First-principles data

[r²SCAN+rVV10] MgV2O6 (space group C2): bulk modulus B = 12 GPa
[DFT (r2SCAN)] Li8B18O (space group C2/m): bulk modulus B = 128 GPa
[DFT (r2SCAN)] YAlO3 perovskite: bulk modulus B = 210 GPa [measured: bulk modulus 192 GPa (GdFeO3-type perovskite, isothermal, from high-pressure compression)]
[DFT (r2SCAN)] YbCoC2 (space group Amm2): bulk modulus B = 154 GPa
[DFT (r2SCAN)] YPd7As2 (space group I4/mmm): bulk modulus B = 144 GPa
[DFT (r2SCAN)] K2SiO3 (space group Cmcm): bulk modulus B = 52 GPa
[r²SCAN+U] K2MgZnF6 (space group Fm-3m): bulk modulus B = 81 GPa
[DFT (r2SCAN)] PmNbO4 (space group C2/c): bulk modulus B = 133 GPa
[DFT (r2SCAN)] Ho2O2(CN2) (space group P-3m1): bulk modulus B = 138 GPa
[DFT (r2SCAN)] Ho3BiO3 (space group C2/m): bulk modulus B = 109 GPa
[DFT (r2SCAN)] Na2PbO3 (space group C2/m): bulk modulus B = 78 GPa
[DFT (r2SCAN)] CuAu2NbS4 (space group P-42m): bulk modulus B = 40 GPa
[DFT (r2SCAN)] filled skutterudite ThRu4P12: bulk modulus B = 178 GPa
[r²SCAN+rVV10] BaMgH2F2 (space group Cmc21): bulk modulus B = 48 GPa
[DFT (r2SCAN)] LiB3 (space group P6/mmm): bulk modulus B = 115 GPa
[DFT (r2SCAN)] PbPdF4 (space group I4/mcm): bulk modulus B = 75 GPa